OH-terminated amorphous SiO2 (4.1 OH nm⁻²), reaction O-H* + TiCl4 → O-TiCl3* + HCl at a full inhibitor layer of bis(dimethylamino)dimethylsilane (bound by SiMe2(NMe2)2 + H* → SiC4H12N* + C2H7N; 2.1 per nm²), 1.45 nm² of surface per supercell | r2SCAN+rVV10 (remark: one patch of a glass that a learned potential made; the slab has a lower form) | Bader net atomic charge of the reacting O at the saddle point -1.44 e | Bader net atomic charge of the reacting H at the saddle point 0.47 e | Bader net atomic charge of the reacting Ti at the saddle point 2.13 e | Bader net atomic charge of the reacting Cl at the saddle point -0.51 e